interstitial H in amorphous Ga2O3 was studied in r²SCAN (remark: a learned potential made the glass; the activation energy is too high, to judge by measurements), where its standard deviation over samples of the long-range migration barrier from the deepest site (charge +1) equals 0.19 eV.